Computed values

Q: What does PBEsol+D3 give for monoclinic K4LiCuAsSb in Cm, #8?
A: The cell volume per atom is 29 Å^3/atom.

Q: What does PBEsol give for monoclinic Li10Ga2SeS7 in Pm, #6 (far pair)?
A: The E_int of the pair (< 0 for attraction) is -0.009 eV.

Task: estimate the r2SCAN+rVV10 result for tetragonal Hf3TaFe4 in P4/mmm, #123 (remark: doubtful: it includes the strain energy of another functional's geometry).
Answer: E_f -0.1 eV/atom

Q: What does r2SCAN give for a (110) film of Ti4RhAg (about 8 Å thick, with Cu for the outermost Rh)?
A: The near-Fermi-level density of states (DOS, window half-width ≈ 0.2 eV) is 0.730 states/eV per atom, the spin polarization near the Fermi level is 12.92 % and the largest atomic spin magnetic moment is 1.138 μ_B.

Q: What does r2SCAN give for tetragonal TiNbSn4 in I4/mcm, #140?
A: The unit cell dimension a is 6.946 Å and the c-axis lattice parameter is 11.27 Å.

Q: What does HSE03+SOC give for a (100) thin film of Sc3SiN (about 9 Å thick (on the ordered crystal's own axes), with In for the outermost Sc)?
A: The near-Fermi-level density of states (DOS, window half-width ≈ 0.2 eV) is 0.431 states/eV per atom.

Q: What does HSE06 give for substitutional phosphorus on the sulfur site in orthorhombic Y3InS in Cmcm, #63 (1 in 6)?
A: The ΔE_sub is 0.9 eV.

Q: What does r2SCAN-L give for La2PAs in P4/mmm (remark: doubtful: it includes the strain energy of another functional's geometry)?
A: The E_f is -1.8 eV/atom.

Q: What does r2SCAN give for the (100) face of orthorhombic MgLa2 in Cmcm, #63 (3.8 Å film)?
A: The E_surf is 0.8 J/m2.

Q: What does HISS give for the (10-10) face of rhombohedral CsInBr3 in R-3, #148 (4.7 Å film)?
A: The computed minimum direct band gap is 2.977 eV.

Task: estimate the OFR2 result for tetragonal RuCo2CuAl4 in P4/mmm, #123.
Answer: near-Fermi-level density of states (DOS, window half-width ≈ 0.4 eV) 0.349 states/eV per atom

Q: What does PET-OMAD-S (machine-learned potential) give for the (11-20) face of rhombohedral VHf2TaC4 in R-3m, #166 (6.3 Å film)?
A: The E_surf is 3.4 J/m2.

Q: What does r2SCAN give for MgYNiCu in F-43m?
A: The near-Fermi-level density of states (DOS, window half-width ≈ 0.4 eV) is 0.645 states/eV per atom.

Q: What does sX-LDA give for the (11-20) face of rhombohedral MgPbSe2 in R3m, #160 (6.0 Å film)?
A: The computed minimum direct band gap is 2.021 eV.

Q: What does r2SCAN give for the (010) face of monoclinic Ga2SSeTe in Cm, #8 (9.7 Å film)?
A: The computed minimum direct band gap is 1.975 eV.

Q: What does r2SCAN give for a neutral O interstitial in Sr2CuP2O8 in C2/m (26-atom cell) (remark: not the ground state)?
A: The maximum host-atom displacement Δr_max is 1.152 Å.